Calculated properties

orthorhombic Cs$_{2}$Ca$_{2}$PAs [#51] was studied in HSE06, where its density equals 3.452 g/cc and its mean nearest-neighbor separation equals 3.189 Å.
HfSc2Ga4 [Immm] was studied in PBEsol, where its density equals 7.282 g/cc, its mean nearest-neighbor separation equals 2.631 Å, its unit-cell edge length a equals 3.339 Å, its b-axis lattice constant equals 4.138 Å, its c equals 18.06 Å and its mean distance d$_{avg}$ of the 7 nearest atoms from the Sc site equals 2.823 Å.
Within r²SCAN, ZrRhAgSn [F-43m] is found to have a density of 9.637 g/cc, a mean nearest-neighbor separation of 2.866 Å, a unit-cell edge length a of 6.619 Å and a mean distance d$_{avg}$ of the 8 nearest atoms from the Zr site of 2.866 Å.
hexagonal SrAu$_{3}$Ni$_{2}$ [#191] was studied in r²SCAN, where its density equals 11.99 g/cc, its mean nearest-neighbor separation equals 2.707 Å, its unit-cell edge length a equals 5.574 Å, its c equals 4.096 Å and its mean distance d$_{avg}$ of the 18 nearest atoms from the Sr site equals 3.378 Å.
orthorhombic Pd$_{3}$Ni$_{5}$ [#65] was studied in PBEsol, where its density equals 10.53 g/cc, its mean nearest-neighbor separation equals 2.536 Å, its unit-cell edge length a equals 7.174 Å, its b-axis lattice constant equals 7.359 Å, its c equals 3.661 Å and its mean distance d$_{avg}$ of the 12 nearest atoms from the Pd site equals 2.583 Å.
trigonal TiW$_{3}$S$_{7}$Te [#156] was studied in r2SCAN+D3(BJ), where its density equals 6.922 g/cc, its mean nearest-neighbor separation equals 2.438 Å, its unit-cell edge length a equals 3.245 Å, its c equals 25.03 Å and its mean distance d$_{avg}$ of the 6 nearest atoms from the Ti site equals 2.408 Å.
Within r²SCAN, cubic BaSrCrSnO$_{6}$ [#216] (-1.5% biaxial strain in the (001) plane) is found to have a density of 6.503 g/cc, a mean nearest-neighbor separation of 2.106 Å, a shortest bond length from Sn to its first coordination sphere of 2.043 Å, a longest center-to-vertex distance in the Sn coordination polyhedron of 2.054 Å and a (001) out-of-plane strain of 1.731 %.
rhombohedral CuPd$_{5}$ [#155] was studied in r²SCAN, where its density equals 11.33 g/cc, its mean nearest-neighbor separation equals 2.721 Å, its unit-cell edge length a equals 4.721 Å, its c equals 13.57 Å and its mean distance d$_{avg}$ of the 12 nearest atoms from the Cu site equals 2.739 Å.
Within r²SCAN, VIr4Fe3 [I4/mmm] (remark: not the ground state; doubtful) is found to have a density of 15.18 g/cc, a mean nearest-neighbor separation of 2.620 Å, a unit-cell edge length a of 3.940 Å, a c of 13.92 Å and a mean distance d$_{avg}$ of the 12 nearest atoms from the Fe site of 2.680 Å.
Within r²SCAN, Au3AsSe4 [P-43m] is found to have a density of 7.937 g/cc, a mean nearest-neighbor separation of 2.534 Å, a unit-cell edge length a of 5.900 Å and a mean distance d$_{avg}$ of the 4 nearest atoms from the Au site of 2.569 Å.
Within HSE06, rhombohedral In$_{2}$Ga$_{3}$Al$_{2}$Sb$_{7}$ [#160] is found to have a density of 5.179 g/cc, a mean nearest-neighbor separation of 2.685 Å, a unit-cell edge length a of 4.431 Å, a c of 76.07 Å and a mean distance d$_{avg}$ of the 4 nearest atoms from the Sb site of 2.716 Å.
Within HSE06, trigonal AgLi$_{2}$IrH$_{6}$ [#164] is found to have a density of 4.932 g/cc, a mean nearest-neighbor separation of 1.794 Å, a unit-cell edge length a of 4.782 Å, a c of 5.441 Å and a mean distance d$_{avg}$ of the 6 nearest atoms from the Ag site of 2.222 Å.
Within r2SCAN+rVV10, hexagonal PtSSe [#186] is found to have a density of 8.227 g/cc, a mean nearest-neighbor separation of 2.441 Å, a unit-cell edge length a of 3.624 Å, a c of 10.86 Å and a mean distance d$_{avg}$ of the 6 nearest atoms from the Pt site of 2.452 Å.
Hf4Fe4Au2Rh2AlIn3 [Fmm2] was studied in r²SCAN, where its density equals 11.96 g/cc, its mean nearest-neighbor separation equals 2.717 Å, its unit-cell edge length a equals 9.031 Å, its b-axis lattice constant equals 9.051 Å, its c equals 12.96 Å and its mean distance d$_{avg}$ of the 14 nearest atoms from the Au site equals 2.987 Å.
Within PBEsol, tetragonal V$_{2}$Al [#140] is found to have a density of 5.062 g/cc, a mean nearest-neighbor separation of 2.378 Å, a unit-cell edge length a of 5.848 Å, a c of 4.944 Å and a closest interatomic contact involving vanadium of 2.331 Å.
Within r²SCAN, Si2PN3 [P21] is found to have a density of 3.302 g/cc, a mean nearest-neighbor separation of 1.648 Å, a unit-cell edge length a of 4.358 Å, a b-axis lattice constant of 5.735 Å, a c of 5.198 Å and a conventional unit-cell parameter β of 90.29 deg.
cubic Mo$_{3}$Mg [#223] was studied in r²SCAN, where its density equals 8.217 g/cc, its mean nearest-neighbor separation equals 2.582 Å, its unit-cell edge length a equals 5.015 Å and its mean distance d$_{avg}$ of the 12 nearest atoms from the Mg site equals 2.804 Å.
Within r²SCAN, rhombohedral K$_{3}$RbZnP$_{2}$ [#160] is found to have a density of 2.217 g/cc, a mean nearest-neighbor separation of 2.865 Å, a unit-cell edge length a of 5.674 Å, a c of 26.60 Å and a mean distance d$_{avg}$ of the 2 nearest atoms from the Zn site of 2.194 Å.
triclinic C$_{12}$H$_{4}$N$_{2}$Te$_{2}$ [#2] was studied in r2SCAN+D3(BJ), where its density equals 2.572 g/cc, its mean nearest-neighbor separation equals 1.284 Å, its unit-cell edge length a equals 4.068 Å, its b-axis lattice constant equals 8.114 Å, its c equals 17.08 Å and its mean distance d$_{avg}$ of the 2 nearest atoms from the Te site equals 2.045 Å.
orthorhombic SnSi$_{2}$O$_{6}$ [#21] (P2 order with 33% unlike pairs) was studied in r²SCAN, where its density equals 3.151 g/cc, its mean nearest-neighbor separation equals 1.682 Å, its unit-cell edge length a equals 5.149 Å, its b-axis lattice constant equals 9.116 Å and its c equals 12.17 Å.
trigonal TaNbAs$_{2}$ [#156] was studied in r²SCAN, where its density equals 9.414 g/cc, its mean nearest-neighbor separation equals 2.603 Å, its unit-cell edge length a equals 3.061 Å, its c equals 18.42 Å and its mean distance d$_{avg}$ of the 4 nearest atoms from the As site equals 2.654 Å.
monoclinic WSbBi [#12] was studied in r2SCAN+rVV10, where its density equals 11.18 g/cc, its mean nearest-neighbor separation equals 2.884 Å, its unit-cell edge length a equals 4.587 Å, its b-axis lattice constant equals 4.587 Å, its c equals 14.71 Å and its conventional unit-cell parameter β equals 98.93 deg.
rhombohedral Sb$_{3}$AsBi$_{12}$ [#160] was studied in r2SCAN+rVV10, where its density equals 8.762 g/cc, its mean nearest-neighbor separation equals 2.970 Å, its unit-cell edge length a equals 8.692 Å, its c equals 25.62 Å and its mean distance d$_{avg}$ of the 3 nearest atoms from the Bi site equals 3.009 Å.
Within HSE06, monoclinic BaSrZr$_{3}$O$_{8}$ [#8] is found to have a density of 5.026 g/cc, a mean nearest-neighbor separation of 2.142 Å, a unit-cell edge length a of 12.16 Å, a b-axis lattice constant of 6.595 Å, a c of 5.519 Å and a conventional unit-cell parameter β of 110.6 deg.